DFT (r2SCAN) gives an ordered alloy with Pb on 1 of 16 Ge sites in Ge (Fd-3m) (neutral Ge15Pb cell of symmetry F-43m, in shear on (111) along [11-2], other stresses relaxed) a Ge-Pb bond length (most elongated bond of this type) under a shear strain of 38.5% of 2.793 Å.